{"formula": "Mn3Ge", "sg": "Pmmn", "xc": "r²SCAN", "unscreened plasma energy of free electrons [eV]": 3.21, "least unscreened plasma energy over polarisations [eV]": 2.72, "lowest plasmon [eV]": 17.62, "sunlight absorbed by an opaque piece [%]": 47, "daylight through a 10 nm film [%]": 24, "width of hyperbolic range [eV]": 0.00}
{"formula": "PtZnSi", "sg": "Pnma", "xc": "r²SCAN", "unscreened plasma energy of free electrons [eV]": 4.44, "least unscreened plasma energy over polarisations [eV]": 3.74, "lowest plasmon [eV]": 18.05, "plasmonic quality −ε1/ε2 at 633 nm": 0.05, "sunlight absorbed by an opaque piece [%]": 42, "daylight through a 10 nm film [%]": 23}
{"formula": "AlCu5La6", "sg": "No. 65", "xc": "r²SCAN", "unscreened plasma energy of free electrons [eV]": 3.58, "least unscreened plasma energy over polarisations [eV]": 3.52, "lowest plasmon [eV]": 11.36, "plasmonic quality −ε1/ε2 at 633 nm": 0.20, "sunlight absorbed by an opaque piece [%]": 40, "daylight through a 10 nm film [%]": 27}
{"formula": "GePd5", "sg": "No. 12", "xc": "r²SCAN", "unscreened plasma energy of free electrons [eV]": 5.29, "least unscreened plasma energy over polarisations [eV]": 4.62, "plasmonic quality −ε1/ε2 at 633 nm": 0.41, "sunlight absorbed by an opaque piece [%]": 35, "daylight through a 10 nm film [%]": 27, "width of hyperbolic range [eV]": 0.00}
{"formula": "CoMoW", "sg": "No. 70", "xc": "r²SCAN", "unscreened plasma energy of free electrons [eV]": 2.71, "least unscreened plasma energy over polarisations [eV]": 2.44, "lowest plasmon [eV]": 22.97, "sunlight absorbed by an opaque piece [%]": 38, "daylight through a 10 nm film [%]": 12, "width of hyperbolic range [eV]": 0.00}
{"formula": "Al6La2Zn3", "sg": "No. 189", "xc": "r²SCAN", "unscreened plasma energy of free electrons [eV]": 3.42, "least unscreened plasma energy over polarisations [eV]": 2.89, "lowest plasmon [eV]": 13.47, "sunlight absorbed by an opaque piece [%]": 41, "daylight through a 10 nm film [%]": 12, "width of hyperbolic range [eV]": 0.00}
{"formula": "Sr3Pd2Sb4", "sg": "C2/m", "xc": "r2SCAN+rVV10", "unscreened plasma energy of free electrons [eV]": 2.88, "least unscreened plasma energy over polarisations [eV]": 2.01, "lowest plasmon [eV]": 12.94, "plasmonic quality −ε1/ε2 at 633 nm": 0.12, "sunlight absorbed by an opaque piece [%]": 53, "daylight through a 10 nm film [%]": 38}
{"formula": "Al9BaPt2", "sg": "No. 141", "xc": "r²SCAN", "unscreened plasma energy of free electrons [eV]": 3.33, "least unscreened plasma energy over polarisations [eV]": 2.37, "lowest plasmon [eV]": 15.53, "plasmonic quality −ε1/ε2 at 633 nm": 0.19, "sunlight absorbed by an opaque piece [%]": 34, "daylight through a 10 nm film [%]": 17}
{"formula": "Fe2Ni9Ti", "sg": "No. 123", "xc": "r²SCAN", "unscreened plasma energy of free electrons [eV]": 3.63, "least unscreened plasma energy over polarisations [eV]": 2.84, "lowest plasmon [eV]": 11.50, "plasmonic quality −ε1/ε2 at 633 nm": 0.28, "sunlight absorbed by an opaque piece [%]": 33, "daylight through a 10 nm film [%]": 13}
{"formula": "CaRh4In8", "sg": "I4/mmm", "xc": "r²SCAN", "unscreened plasma energy of free electrons [eV]": 4.07, "least unscreened plasma energy over polarisations [eV]": 3.35, "lowest plasmon [eV]": 12.48, "plasmonic quality −ε1/ε2 at 633 nm": 0.21, "sunlight absorbed by an opaque piece [%]": 41, "daylight through a 10 nm film [%]": 40}
{"formula": "Cu3Zn2", "sg": "C2/m", "xc": "r²SCAN", "unscreened plasma energy of free electrons [eV]": 9.31, "least unscreened plasma energy over polarisations [eV]": 8.69, "lowest plasmon [eV]": 11.41, "plasmonic quality −ε1/ε2 at 633 nm": 7.6, "sunlight absorbed by an opaque piece [%]": 16, "daylight through a 10 nm film [%]": 59}
{"formula": "Al2Hf3Zn", "sg": "No. 123", "xc": "r²SCAN", "unscreened plasma energy of free electrons [eV]": 4.86, "least unscreened plasma energy over polarisations [eV]": 3.68, "lowest plasmon [eV]": 16.79, "plasmonic quality −ε1/ε2 at 633 nm": 0.03, "sunlight absorbed by an opaque piece [%]": 42, "daylight through a 10 nm film [%]": 28}
{"formula": "As3Ni2Sr3", "sg": "No. 63", "xc": "r²SCAN", "unscreened plasma energy of free electrons [eV]": 1.78, "least unscreened plasma energy over polarisations [eV]": 0.69, "lowest plasmon [eV]": 13.59, "sunlight absorbed by an opaque piece [%]": 59, "daylight through a 10 nm film [%]": 38, "width of hyperbolic range [eV]": 0.26}
{"formula": "Ba2NiPd3Sb4", "sg": "No. 115", "xc": "r²SCAN", "unscreened plasma energy of free electrons [eV]": 3.94, "least unscreened plasma energy over polarisations [eV]": 1.55, "lowest plasmon [eV]": 12.14, "plasmonic quality −ε1/ε2 at 633 nm": 0.36, "sunlight absorbed by an opaque piece [%]": 45, "daylight through a 10 nm film [%]": 49}
{"formula": "Rh2Ta", "sg": "No. 62", "xc": "r²SCAN", "unscreened plasma energy of free electrons [eV]": 2.74, "least unscreened plasma energy over polarisations [eV]": 2.49, "lowest plasmon [eV]": 11.37, "sunlight absorbed by an opaque piece [%]": 44, "daylight through a 10 nm film [%]": 19, "width of hyperbolic range [eV]": 0.00}
{"formula": "AlB2-type chromium diboride", "xc": "r²SCAN", "unscreened plasma energy of free electrons [eV]": 4.21, "lowest plasmon [eV]": 11.18, "sunlight absorbed by an opaque piece [%]": 45, "daylight through a 10 nm film [%]": 24, "mean interband ε2 from 800 to 2500 nm": 28}
{"formula": "Al3MgZn3", "sg": "No. 176", "xc": "r²SCAN", "unscreened plasma energy of free electrons [eV]": 7.78, "least unscreened plasma energy over polarisations [eV]": 7.40, "lowest plasmon [eV]": 13.91, "plasmonic quality −ε1/ε2 at 633 nm": 1.8, "sunlight absorbed by an opaque piece [%]": 12, "daylight through a 10 nm film [%]": 10}
{"formula": "NiPd2Ta", "sg": "No. 139", "xc": "r²SCAN", "unscreened plasma energy of free electrons [eV]": 4.28, "least unscreened plasma energy over polarisations [eV]": 4.01, "lowest plasmon [eV]": 9.91, "sunlight absorbed by an opaque piece [%]": 45, "daylight through a 10 nm film [%]": 13, "width of hyperbolic range [eV]": 0.00}
{"formula": "AgCo4Zr", "sg": "No. 216", "xc": "r²SCAN", "unscreened plasma energy of free electrons [eV]": 3.89, "plasmonic quality −ε1/ε2 at 633 nm": 0.24, "sunlight absorbed by an opaque piece [%]": 38, "daylight through a 10 nm film [%]": 22, "mean interband ε2 from 800 to 2500 nm": 48}
{"formula": "TiMnCo2Pt2Al2", "sg": "P-4m2", "xc": "r²SCAN", "unscreened plasma energy of free electrons [eV]": 3.42, "least unscreened plasma energy over polarisations [eV]": 3.06, "lowest plasmon [eV]": 17.52, "sunlight absorbed by an opaque piece [%]": 51, "daylight through a 10 nm film [%]": 17, "width of hyperbolic range [eV]": 0.00}
{"formula": "Sc6AuC4", "sg": "Cmcm", "xc": "r²SCAN", "unscreened plasma energy of free electrons [eV]": 2.09, "least unscreened plasma energy over polarisations [eV]": 0.92, "lowest plasmon [eV]": 12.65, "sunlight absorbed by an opaque piece [%]": 53, "daylight through a 10 nm film [%]": 29, "width of hyperbolic range [eV]": 0.11}
{"formula": "Mg2Pd3Zn", "sg": "No. 65", "xc": "r²SCAN", "unscreened plasma energy of free electrons [eV]": 6.69, "least unscreened plasma energy over polarisations [eV]": 5.80, "plasmonic quality −ε1/ε2 at 633 nm": 0.86, "sunlight absorbed by an opaque piece [%]": 30, "daylight through a 10 nm film [%]": 39, "width of hyperbolic range [eV]": 0.00}
{"formula": "YScZn", "sg": "I4mm", "xc": "r²SCAN", "unscreened plasma energy of free electrons [eV]": 2.41, "lowest plasmon [eV]": 12.92, "plasmonic quality −ε1/ε2 at 633 nm": 0.00, "sunlight absorbed by an opaque piece [%]": 45, "daylight through a 10 nm film [%]": 28, "mean interband ε2 from 800 to 2500 nm": 35}
{"formula": "HfLa3", "sg": "No. 139", "xc": "r²SCAN", "unscreened plasma energy of free electrons [eV]": 4.09, "least unscreened plasma energy over polarisations [eV]": 4.03, "lowest plasmon [eV]": 10.66, "plasmonic quality −ε1/ε2 at 633 nm": 0.60, "sunlight absorbed by an opaque piece [%]": 27, "daylight through a 10 nm film [%]": 18}